Formula, Space group, Case, Theory, Remark, Result
the aqueous cleavage of the Si-N bond of Si(NH2)3-NHSiH3 (a cluster model of silicon nitride) by HF with acetic acid, -, "3 further explicit waters, etchant at 1 mol/L, its parts already together, associative path", PBE0-D3(BJ)/SMD//B3LYP-D4, this method missed its lab check, G(product complex) − G(separated reactants) at 25 °C -97.6 kJ mol⁻¹
monoclinic HfO2, P21/c, "C on Hf's site, neutral, C relaxed off the site, like an interstitial beside a vacancy, 1e20 defects/cm³, 300 K, relaxation-time approximation", PBEsol (partly with r²SCAN force constants) + T-matrix and Boltzmann transport, the same calculation in r2SCAN missed its lab check; the host's anharmonic force constants fit less well than usual, frequency below which phonons carry 50% of the heat 2.0 THz; MFP below which phonons contribute 50% of the lattice thermal conductivity 34 nm
Si(001)-(2×1) with all other surface sites capped by H, -, "reaction B2H6(g) → BH3* + BH3(g) (dissociative adsorption; one BH3 stays on the C atom) at the two atoms of one dimer (bare Si and bare C), slab model with a 2.36 nm² lateral cell", r²SCAN+rVV10, -, ZPE correction to the adsorption energy of the unreacted adsorbed state 0.02 eV
gas-phase dissociative ionization e⁻ + TiCl2(NMe2)2 → TiCl(NMe2)2⁺ + Cl + 2 e⁻, -, -, PBE0-D3(BJ)//ωB97X-D3(BJ), not checked against measurements, 0 K thermochemical limit for the reaction 10.98 eV
F⁻-induced Si–N bond scission in Si(NH₂)₂F-NHSiH₃ (a cluster representing silicon nitride) in water, -, "explicit solvation by 6 further H2O, 1 mol dm⁻³ etchant, by an associative mechanism", r²SCAN-D4/SMD//B3LYP-D4, "this method missed its lab check; in ωB97M-V/SMD it lies below a neighboring minimum, so is no barrier from that side", "Gibbs energy of the sixth transition state relative to the separated reactants (H transfer, 25 °C) -18.2 kJ/mol; Gibbs energy of the seventh transition state relative to the separated reactants (H transfer, 25 °C) 4.1 kJ/mol; Gibbs energy of the ninth transition state relative to the separated reactants (Si-N breaks, 25 °C) 17.2 kJ/mol"
tetragonal-phase (P4mm) PbTiO₃(001) with RuO₂-terminated SrRuO₃(001) top and bottom contacts shorted together, -, "17 cation layers, PbO-terminated, -3% biaxial strain, cubic perovskite SrRuO₃ strained to match the film, abrupt interfaces, single domain", spin-polarized r²SCAN+rVV10 on geometries relaxed without spin, "the same calculation in r2SCAN+rVV10 missed its lab check; sensitive to spin; carriers spilled into the film in r2SCAN+rVV10, so barriers and fields reflect a pinned band edge, not the interface; includes any change in the interface's bonding", switching-induced shift of the electron injection barrier (P away from minus toward the electrode) 1.84 eV
the product complex of the gas-phase reaction C6H5NH2 + Si(OCH3)(OSiH3)3 → Si(OH)(OSiH3)3 + C6H5NHCH3, -, singlet; second reactant: a molecular model of a methoxy group; surface modeled: silica, ωB97X-D3(BJ), -, entropy relative to the separated reactants at 298 K and 1 bar -203.5 J/(mol K); overall charge on the first reactant's atoms by Hirshfeld (stockholder) partitioning 0.23 e
"SiGe:P (F-43m, N_P = 2.2×10²⁰ cm⁻³, 0.926% of Si sites)", -, "atomically ordered alloy, neutral dopants on a regular lattice, r2SCAN cell of the dopant-free crystal, SOC off", LAK on r²SCAN geometries, not checked against measurements, "EF − EC (rigid-band approximation, undoped host at the same electron concentration) 0.103 eV; Fermi-level density of states N(EF) for the same number of electrons in rigid host bands 3.3e+21 per eV per cm³"
amorphous Al₂O₃ with 7.2 OH per 100 Å² of surface, -, "reaction [C8H17S]* + MoO2Cl2 → Cl* + [C8H17S]MoO2Cl at a full inhibitor layer of 1-octanethiol (bound by OctSH + OH* → C8H17S* + H2O; 4.5 per nm²), less one molecule per cell,, A = 1.11 nm², P = 10 Pa", transition-state theory on r²SCAN+rVV10, "not checked against measurements; from a constrained structure, not a true saddle; one patch of a glass that a learned potential made; the slab has a lower form; the true top may be higher; with estimated vibrations", "lg(r_net / s⁻¹) per site, competing pathways excluded, T = 250 °C 2.7; lg(r_net / s⁻¹) per site, competing pathways excluded, T = 400 °C 2.5; lg(r_net / s⁻¹) per site, competing pathways excluded, T = 550 °C 2.1"
bare W(110), -, "reaction [C2H5O]* + Ru(EtCp)2 → EtCp* + [C2H5O]Ru(EtCp) (Ru(EtCp)2 = bis(ethylcyclopentadienyl)ruthenium) at a full inhibitor layer of ethanol (bound by EtOH → C2H5O* + ½ H2; 6.7 per nm²), 1.48 nm² cell, gas at 10 Pa", transition-state theory on r²SCAN+rVV10, "not checked against measurements; an inhibitor lifts off the surface, over an unknown barrier; from a constrained structure, not a true saddle; with estimated vibrations", "base-10 logarithm of the Arrhenius A factor for reaction from the adsorbed precursor state in s⁻¹ at 250 °C 12.6; log10 of the surface reaction rate constant relative to the adsorbed state, k in s⁻¹, T = 250 °C -35.8"
F on O's site in amorphous In-Zn oxide (In:Zn = 1:3), -, "at an O site originally bonded to Zn at 1.93 Å, Zn at 1.96 Å, In at 2.17 Å, Zn at 2.19 Å", HSE06 (relaxed in HSE06), a learned potential made the glass; not checked against measurements; one site in one model, "energy change on filling the oxygen vacancy from ½F₂ (charge 0 before and +1 after, Fermi level at the conduction band edge, negative if favourable) -4.96 eV; energy change on filling the oxygen vacancy from ½F₂ (charge +2 before and +1 after, Fermi level at the conduction band edge, negative if favourable) -4.28 eV"
[PbCl(H₂O)₃]+ in water, -, "see-saw coordination, S = 0 state", B3LYP-D4/C-PCM with 12 explicit outer waters, -, mean Pb–Cl bond distance 2.735 Å; ⟨r(Pb–OH2)⟩ 2.531 Å; nHB donated to outer-shell waters 6; H-bond count with outer waters (solute as acceptor) 3
α-cristobalite SiO₂(101) surface with 4.9 single silanols/nm², -, "etch step (*O)3GeF + H2O(g) → (*O)2GeF(OH) + *OH (H2O breaking the Ge-O back bond; Ge in place of the reacting Si atom), simulation box with 1.63 nm² in-plane area", transition-state theory on rev-vdW-DF2//r²SCAN+rVV10, r2SCAN+rVV10 missed its lab check on barriers; a higher saddle may lie on the way, "log₁₀[r(1 Torr, 25 °C)/s⁻¹] for reaction from the gas phase (r per free site) -8.4; log₁₀[r(1 Torr, 250 °C)/s⁻¹] for reaction from the gas phase (r per free site) -4.1; log₁₀[r(1 Torr, 600 °C)/s⁻¹] for reaction from the gas phase (r per free site) -1.7; log10 of the elementary-step rate constant in s⁻¹ from the adsorbed state at T = 25 °C -8.1; log10 of the elementary-step rate constant in s⁻¹ from the adsorbed state at T = 250 °C 0.4; log10 of the elementary-step rate constant in s⁻¹ from the adsorbed state at T = 600 °C 4.9"
clean Si(001)-2x1 with its in-plane lattice constant changed by −3.0%, -, "reaction SiHCl3(g) → SiHCl2* + Cl* (dissociative adsorption; the two halves go to the two atoms of one dimer) at whichever two nearby dimer atoms give the lowest path (bare Si and bare Si), slab model with a 2.22 nm² lateral cell", r²SCAN+rVV10, -, Si-Si bond length of the newly formed bond in the product 2.33 Å; product-state bond length of the newly formed Cl–Si bond 2.08 Å
low-density a-InGaZnO₄ model with ρ = 5.53 g·cm⁻³, -, "O atom (bonded to 1 Ga and 2 Zn; 3.32 Å from the defect) at interstitial H (charge +1; as a hydroxyl; nearest metals Zn at 2.3 Å, Ga at 2.5 Å, In at 2.6 Å, Zn at 2.8 Å and In at 2.9 Å)", LAK on r²SCAN geometries, such values missed their lab check; a learned potential made the glass, electric quadrupole coupling constant C_Q of the O-17 nucleus 4.47 MHz
"indium zinc oxide (amorphous, 1 In per 2 Zn)", -, "In atom (bonded to 4 O at 2.03 to 2.15 Å), pristine, quenched model 2", r2SCAN, "such values missed their lab check, which had only other elements; a learned potential made the glass", ¹¹⁵In quadrupole coupling C_Q (eQV_zz/h) 216 MHz; ηQ 0.77
amorphous TiO₂ with 4.1 OH per 100 Å² of surface, -, "reaction O-H* + Ru(tmm)(CO)3 → O-Ru(CO)3(tmm·H)* (Ru(tmm)(CO)3 = tricarbonyl(trimethylenemethane)ruthenium) at a full inhibitor layer of butylphosphonic acid (bound by BuPO3H2 + OH* → PC4H10O3* + H2O; 3.4 per nm²), A = 1.46 nm², P = 10 Pa", transition-state theory on r²SCAN+rVV10, "not checked against measurements; from a constrained structure, not a true saddle; one patch of a glass that a learned potential made; with estimated vibrations", "base-10 logarithm of the Arrhenius A factor for reaction from the adsorbed precursor state in s⁻¹ at 250 °C 12.7; log10 of the surface reaction rate constant relative to the adsorbed state, k in s⁻¹, T = 250 °C -43.7"
B32 LiZn, -, -, r2SCAN, not checked against measurements, "SF, summed over both spins 36.1 Å⁻²; mean Fermi velocity vF 11.3 ×10⁵ m/s; DOS at EF 0.293 states/(eV atom)"
rock salt MgO, -, "Mg monovacancy (VMg), charge +2, spin 2, about D4h symmetry, nucleus: Mg with 6 O at 2.00 to 2.25 Å, 2.25 Å from the atom with the most spin, mean of 4 alike", PBEsol on HSE06 geometries, "HSE06, which gave the structure, may spread the hole too far; not a gapped ground state in this method", ²⁵Mg NQCC 2.26 MHz; atomic spin population (Voronoi partitioning) 0.005 electrons
cubic Y₂O₃, -, Ru in an interstitial position (Ruᵢ), HSE06, -, "nearest-neighbour Ru–O distance, charge state +5 1.96 Å; nearest-neighbour Ru–O distance, charge state +4 1.95 Å; nearest-neighbour Ru–O distance, charge state +3 2.09 Å; nearest-neighbour Ru–O distance, charge state +2 2.17 Å; nearest-neighbour Ru–O distance, charge state +1 2.20 Å; nearest-neighbour Ru–O distance, charge state 0 2.39 Å"
a-CaMgSi₂O₆, -, "reaction Ca-O + H2O → Ca-OH + H-O of one molecule with one Ca-O bond, at one 2.45 Å bond picked for a low transition state and for a low product, with the attacked Ca bonded to 5 O, and the leaving O to 1 Si, 1 Mg and 1 Ca at angles of 98° and 137° to the bond", r²SCAN+rVV10, "barely checked against measurements; a learned potential made the glass; other bonds change too; probably about 0.2 eV too low, to judge by coupled cluster on molecules; the search is unsure in glasses with a metal", ETS (vs. free gas + empty glass) -0.56 eV; Ea (from the molecule's lowest state next to the bond) 0.26 eV
free pair of neutral chromium and antimony atoms, -, "lowest electronic state found, unrestricted calculation", scalar-relativistic ωB97M-V, unlike r2SCAN's, Nα − Nβ at R = 0.45 Å 1; Nα − Nβ at R = 1.5 Å 3
Cl_O defect in a-In-Ga-Zn-O with a cation ratio of In:Ga:Zn = 1:2:1, -, "fourfold O site in the pristine host, with Zn at 1.99 Å, In at 2.16 and 2.23 Å, and Ga at 2.18 Å", DD-PBE0, a learned potential made the glass; not checked against measurements; one site in one model; includes a lasting rearrangement of the glass, (-/+) CTL below the CBM 0.36 eV
HfSiO₄, I4₁/amd, "substitutional P impurity at the Si site (PSi), charge -2, spin 1/2, about C1 symmetry, nucleus: O with 2 Hf at 1.93 to 2.01 Å, 2.62 Å from the atom with the most spin", DD-PBE0 on HSE06 geometries, this charge is never the stable one, a_iso(¹⁷O) -31.5 MHz; anisotropic ¹⁷O hyperfine coupling constant b (A∥ = a + 2b) -3.11 MHz; e²qQ/h for ¹⁷O 1.38 MHz; atomic spin population (Voronoi partitioning) 0.033 electrons